Calculated properties

BEEF-vdW on rev-vdW-DF2 geometries run on hydroxylated monoclinic ZrO2(-111) with 4.5 bridging OH per nm², ordered monolayer of the silanetriol C12H28O3Si (O-H* + R-Si(OH)3 → O-Si(OH)2R* + H2O, R = dodecyl), 4.51 molecules/nm², 2 per cell (remark: not checked against measurements; the silanes aren't cross-linked; includes a rearrangement of the surface) finished: reaction energy per molecule (from the uncoated surface and the gas, negative if favourable) = -1.09 eV